Crystal  Space group  Case  Theory  Remark  Result
Y4ZrSi3  P-31m  Hf substituting for Zr, 1 in 4  optPBE-vdW  -  energy of substitution 0.20 eV
SrMnSi  P4/nmm  -  HSE  doubtful: it includes the strain energy of another functional's geometry  E$_{f}$ -0.08 eV per atom